| Formula | Symmetry | Functional | Remark | Top optical phonon [cm-1] |
|---|---|---|---|---|
| tetragonal intermetallic MgY2Au | P4/mmm | PBEsol | without LO-TO splitting | 228 |
| MgW4Ir5 | P4/mmm | PBEsol | without LO-TO splitting | 304 |
| monoclinic K2SrCd2O4 (potassium strontium cadmium oxide) | C2/m | PBEsol | without LO-TO splitting | 494 |
| IrBiO4 | P21/c | MACE-MPA-0 (machine-learned potential) | without LO-TO splitting | 570 |
| tetragonal intermetallic PdIn2 | I4/mcm | PBEsol | without LO-TO splitting | 208 |
| tetragonal RuIrO4 (ruthenium iridium oxide) | I41md | PBEsol | without LO-TO splitting | 740 |
| tetragonal intermetallic TiPtPdAu | I-4m2 | PET-OMat-S (machine-learned potential) | without LO-TO splitting | 207 |
| orthorhombic intermetallic Ti6Co5Cu | Immm | PBEsol | without LO-TO splitting | 321 |
| Ga3NPAs | Imm2 | PET-OMAD-S+D3(BJ) (machine-learned potential) | without LO-TO splitting | 467 |
| tetragonal BaSrCa2Sb2O | I4mm | MACE-MPA-0 (machine-learned potential) | without LO-TO splitting | 284 |
| TiVC | I41md | PET-OMat-S (machine-learned potential) | without LO-TO splitting | 748 |
| trigonal Ca2PbI6 (calcium lead iodide) | P-31m | rVV10 | without LO-TO splitting | 185 |
| monoclinic CsSnF2Br | Cm | PBEsol | without LO-TO splitting | 388 |
| WMoSiGe3 | Cm | PBEsol | without LO-TO splitting | 349 |
| monoclinic intermetallic Ga8Al3 | C2/m | PET-OMAD-S (machine-learned potential) | doubtful: it relaxed to a cell whose proportions differ from the given one's by over 8%; without LO-TO splitting | 205 |
| monoclinic Ti5CrN6 (titanium chromium nitride) | C2/m | PET-OMat-S (machine-learned potential) | not the ground state; without LO-TO splitting | 596 |